DFT results

Crystal & Symmetry & Case & Method & Remark & Result \\
\hline
wurtzite AlN & P63mc & Y on Al's site next to a vacancy of Al, net spin 1 μB at charge -2 and 0 μB at charge -3, in a metastable form at charge -3 & r2SCAN meta-GGA & such values missed their lab check & luminescence band width at 0 K for capture of an electron by the defect with charge -2 0.48 eV; PL FWHM (0 K, hole capture, initial charge -3) 0.40 eV \\
(10$\bar{1}$4) surface of NiCl$_2$ & - & reaction Ni* + 2 Cl* + pyridine(g) → Ni vacancy + NiCl2(py)(g) (py = pyridine) at a top Ni atom (originally bonded to 5 Cl), 1.44 nm² cell & ωB97M-V//r2SCAN+rVV10 & not checked against measurements & net reaction energy per atom removed 2.01 eV \\
SiHOC(CH$_3$)(CHC(CH$_3$)(O)) adsorption on Co/Si-terminated CoSi$_2$(110) & - & - & rev-vdW-DF2 & - & maximum C-O bond length within the adsorbate 1.50 Å; internal O-Si bond length of the adsorbate 1.76 Å; internal Si-H bond length of the adsorbate 1.50 Å \\
SiC & F$\bar{4}$3m, no. 216 & coherent (111) twin boundary, a rotation twin & r2SCAN meta-GGA & - & dilatation normal to the fault plane 0.007 Å; change in electron potential energy across the fault in the direction of the cation face 0.128 eV \\
interstitial hydrogen in amorphous indium gallium zinc oxide (In:Ga:Zn = 1:2:1) & - & 171-atom sample no. 4 & HSE06 hybrid DFT & a learned potential made the glass; not checked against measurements; the RPA puts such levels lower in energy & E$_{CBM}$ − ε(+1/-1) for the lowest-energy site at each q (hydride only at q = -1) -0.92 eV; CTL (+1/-1) depth from the CBM, most stable site at each charge -0.71 eV \\
the reaction Al(C2H5)2(Cp)* → Al(C2H5)2* + (Cp)* on Al/Co-terminated CoAl(110) & - & - & harmonic transition-state theory on optB88-vdW//rev-vdW-DF2 & the same calculation in rev-vdW-DF2 missed its lab check on barriers; the program warned about an electronic state; no saddle was found on the path & log10 k$_{fwd}$ (s⁻¹) at 200 °C 10.6; log10 k$_{fwd}$ (s⁻¹) at 300 °C 11.4; log10 k$_{fwd}$ (s⁻¹) at 400 °C 12.0; log10 k$_b$ (s⁻¹ per site, unit coverages) at 300 °C 12.3; base-10 logarithm of the reactive sticking coefficient at 300 °C 0.0 \\
a-InZnO (In:Zn = 1:2) & - & Zn atom (bonded to 4 O; 3.39 Å from the defect) at an O vacancy holding one H (charge -1; as H on metal; the missing O was bonded to 2 In and 2 Zn; nearest metals Zn at 1.9 Å, Zn at 2.0 Å, In at 2.2 Å, In at 2.4 Å and Zn at 3.3 Å) & HSE06 on r2SCAN geometries & such values missed their lab check; a learned potential made the glass; it may ionize in a larger cell; metals trap two of the electrons, and in HSE06 such forms are almost never as stable as charge +1 & nuclear quadrupole coupling constant C_Q of ⁶⁷Zn 30.8 MHz \\
bare Ru(0001) & - & reaction Hf(NMe2)4 → C8H23HfN4* + H* (by C-H scission; Hf(NMe2)4 = tetrakis(dimethylamido)hafnium) at a full inhibitor layer of aniline (bound by aniline → C6H6N* + ½ H2; 1.9 per nm²), less one molecule per cell,, 1.57 nm² cell, gas at 10 Pa & transition-state theory on rev-vdW-DF2//r2SCAN+rVV10 & not checked against measurements; with estimated vibrations & Arrhenius activation energy E$_a$ with the adsorbed state as initial state, T = 250 °C 0.45 eV; lg(k/s⁻¹) for the reaction starting from the adsorbed state, 250 °C 8.7; decadic logarithm of the reverse reaction rate constant, k in s⁻¹, at 250 °C 3.2; log10 of the reactive sticking coefficient at 250 °C 0.0 \\
gaseous [GaH3]2 & - & name: gallium trihydride dimer & ωB97M-V//ωB97X-D3(BJ) & - & Ga 4p weight in the excess-electron MO of the rearranged anion 64 %; H 1s weight in the excess-electron MO of the rearranged anion 24 %; fraction of the rearranged anion's excess-electron orbital lying outside the occupied free-atom shells 10 %; ⟨r²⟩^(1/2) of the extra electron's orbital in the rearranged anion 2.1 Å \\
perovskite modification of PbHfO$_3$ & - & stress-free, space group R3c, pseudocubic axes a ≤ b ≤ c & GGA-PBEsol & the same calculation in PBEsol on the r2SCAN+rVV10 structure missed its lab check & ε$_∞$,aa 6.11; optical dielectric constant along the b axis 6.11; ε$_∞$ (E ∥ c) 6.10 \\
the gas-phase reaction RhBr → Rh + Br & - & - & a collision-limit estimate on r2SCAN-D4//PBE0-D3(BJ) & not checked against measurements; spin-orbit coupling is treated only roughly; a ground state's spin is unsure; the program warned about an electronic state & log10 of an upper bound on the high-pressure rate constant in s⁻¹ at 200 °C -23.4; log10 of an upper bound on the high-pressure rate constant in s⁻¹ at 300 °C -16.8; log10 of an upper bound on the high-pressure rate constant in s⁻¹ at 400 °C -12.2 \\
zinc-blende GeSi & - & Pd substitutional on Ge & HSE06 hybrid DFT & a further charge may be stable & maximum stable charge state 0.00 e \\
wz-Al$_{0.75}$Sc$_{0.25}$N with Ge and compensating vacancies on 12.5% and 4.17% of the cation lattice sites, respectively & - & stress-free, one quasi-random Al28Sc12Ge6N48 cell, single domain & HSE06 hybrid DFT & not checked against measurements & elastic tensor component C$_{11}$ 307 GPa; elastic tensor component C$_{12}$ 134 GPa; elastic tensor component C$_{13}$ 108 GPa; elastic tensor component C$_{33}$ 239 GPa; elastic tensor component C$_{44}$ 97 GPa \\
bare (110) face of tungsten & - & reaction [C5H4N]* + Mo(CO)6 → [C5H4N]Mo(CO)5* + CO at a full inhibitor layer of pyridine (bound by pyridine → C5H4N* + ½ H2; 4.7 per nm²), 1.48 nm² cell, gas at 10 Pa & transition-state theory on rev-vdW-DF2//r2SCAN+rVV10 & not checked against measurements; a higher saddle may lie on the way; with estimated vibrations & log10 of net reaction events per site per second at 150 °C, disregarding competing reactions -34.6; log10 of net reaction events per site per second at 250 °C, disregarding competing reactions -28.5; log10 of net reaction events per site per second at 350 °C, disregarding competing reactions -24.3 \\
reaction Al(C2H5)(Cp)* → Al(Cp)* + C2H5* on Al-terminated Al3Ti(110) & - & - & rev-vdW-DF2 & this method missed its lab check; the saddle has no imaginary mode on a rigid slab & activation energy from the adsorbed reactant 0.07 eV \\
Ag(111) (clean surface) & - & ordered monolayer of the thiol C12H26S (R-SH → RS* + ½ H2, R = dodecyl), 4.63 molecules per nm², 1 per cell & rev-vdW-DF2 & this kind of calculation missed its lab check; without the metal adatoms that real thiolates bind; such tilts were far too large & chain tilt angle from the surface normal 37 ° \\
HF/TaSi$_2$(10$\bar{1}$2) (Si-terminated) & - & - & optB88-vdW//rev-vdW-DF2 & the same calculation in rev-vdW-DF2 missed its lab check on binding energies & G$_{ads}$ (harmonic), 10 Pa, 200 °C 0.68 eV; G$_{ads}$ (harmonic), 10 Pa, 300 °C 0.86 eV; G$_{ads}$ (harmonic), 10 Pa, 400 °C 1.04 eV \\
a-TiO$_2$ slab with 4.1 surface OH per nm² & - & reaction O-H* + HfCp(OMe)3 → O-Hf(OMe)3* + CpH (HfCp(OMe)3 = (cyclopentadienyl)trimethoxohafnium), 1.46 nm² cell & rev-vdW-DF2//r2SCAN+rVV10 & not checked against measurements; one patch of a glass that a learned potential made & reaction energy before product desorption, relative to the separated reactants -1.45 eV; overall reaction energy, separated reactants to separated products -1.14 eV; energy of desorption of the volatile product 0.32 eV \\
a-In–Ga–Zn–O with cation ratio In:Ga:Zn = 2:3:1 & - & 11 O atoms (those within 4 Å of the defect) at interstitial H (charge -1; as H on metal; nearest metals Ga at 1.6 Å, Zn at 1.7 Å, Ga at 2.5 Å, Ga at 3.0 Å and In at 3.0 Å) & r2SCAN meta-GGA & not checked against measurements; a learned potential made the glass; usually not the lowest form at this charge; includes a lasting rearrangement of the glass; without the cell's charged background, about 0.2 eV higher per unit of positive charge & initial-state contribution to the mean oxygen 1s binding-energy shift from the same atoms in the absence of the defect 0.05 eV \\
Sn solute at the Σ5 (310)[001] STGB in bcc Mo & - & substituting for Mo, 1.27 solute atoms per nm² & r2SCAN meta-GGA & - & closest Sn-Mo approach 2.72 Å; net Bader charge of the Sn solute atom -0.22 e; solute-induced expansion normal to the boundary (relative to the clean boundary) 0.06 Å \\
nitrogen substituting for oxygen in amorphous indium zinc oxide with In:Zn = 1:5 & - & at an O site originally bonded to Zn at 1.94 Å, Zn at 1.96 Å, Zn at 1.96 Å, Zn at 2.03 Å & HISS & a learned potential made the glass; not checked against measurements, and a related check on crystals missed; a single hole may be bound too weakly; one site in one model & charge-state transition level (+1/0) under the CBM 1.21 eV; charge-state transition level (0/−1) under the CBM 1.28 eV; charge-state transition level (+1/0) referenced to the VBM 1.87 eV; charge-state transition level (0/−1) referenced to the VBM 1.80 eV \\
polar tetragonal (P4mm) KNbO$_3$(001) slab between the (001) faces of two short-circuited gold electrodes & - & 17 cation planes thick, ending in NbO2, fcc Au strained to fit the film, abrupt single-domain model, planes counted from the interface that the polarization points away from & r2SCAN+rVV10 & not checked against measurements & average atoms-in-molecules (AIM) charge per cation in cation layer 7 2.86 e; average atoms-in-molecules (AIM) charge per cation in cation layer 8 0.83 e; average atoms-in-molecules (AIM) charge per cation in cation layer 9 2.85 e; average atoms-in-molecules (AIM) charge per cation in cation layer 10 0.83 e; average atoms-in-molecules (AIM) charge per cation in cation layer 11 2.84 e; average atoms-in-molecules (AIM) charge per cation in cation layer 12 0.83 e \\
monoclinic HfO2 & P21/c & C on O's site next to a vacancy of O, charge -1, spin 1/2, on the O site with 4 Hf at a mean 2.20 Å and the O site with 3 Hf at a mean 2.08 Å, about C1 symmetry, nucleus: Hf with 6 O at 2.03 to 2.24 Å, with the most spin & DD-PBE0 on HSE06 geometries & hardly checked against measurements for such a metal; the orbital term is left out, and may be large; the isotropic part lacks core polarization & A$_{iso}$(¹⁷⁷Hf) 222 MHz; ¹⁷⁷Hf anisotropic hyperfine parameter b (A∥ = a + 2b) 14.6 MHz \\
O at an interstitial site in amorphous In-Ga oxide (In:Ga = 1:5 at. ratio) & - & at a site where it rests at charge 0 as a peroxide ion, with O bonded to Ga at 1.88 Å, In at 2.13 Å, and O bonded to Ga at 1.96 Å, Ga at 1.98 Å & HSE06 hybrid DFT & a learned potential made the glass; not checked against measurements, and a related check on crystals missed; a single hole may be bound too weakly; one site in one model & effective U of the defect -0.25 eV \\